Computed values

## Bi<sub>4</sub>Ag<sub>3</sub>La<sub>3</sub> (I-43d)
r2SCAN results
computed least direct gap: 0.75 eV

## NF<sub>3</sub> (R3m)
HSE06 results
computed least direct gap: 9.04 eV

## ZnSi<sub>2</sub>Se (R3m)
r2SCAN results
computed least direct gap: 1.75 eV

## Be<sub>5</sub>Si<sub>2</sub>N<sub>6</sub> (P2<sub>1</sub>2<sub>1</sub>2)
HSE06 results
computed least direct gap: 4.49 eV
density: 3.13 g/cm³
energy above competing phases: 47 meV/atom